ilmenite-type ZnGeO3 [R-3] by r²SCAN+SOC -> calculated lowest direct band-gap energy E_dir 3.357 eV
TeP2O6F2 [P-3], +1% biaxial strain in the (0001) plane, other dimensions held by LDA -> calculated lowest direct band-gap energy E_dir 3.795 eV
Na2LaBiS4 [P2/m], +0.5% uniaxial strain along [100] by HSE06 -> calculated lowest direct band-gap energy E_dir 2.872 eV
AlGa2PAs2 [I-4m2], +2% uniaxial strain along [100] by LDA -> calculated lowest direct band-gap energy E_dir 1.150 eV
Cd2AsBr [I-42d] by LDA -> calculated lowest direct band-gap energy E_dir 0.379 eV
Al8NP7 [P-4m2] by HSE12 -> calculated lowest direct band-gap energy E_dir 1.969 eV
Ca2ScTaO6 [P4/mmm] by LAK -> calculated lowest direct band-gap energy E_dir 3.601 eV
cubic antiperovskite Sr3GeO [Pm-3m], on the lattice of Sr3SnO by HISS+SOC -> calculated lowest direct band-gap energy E_dir 0.450 eV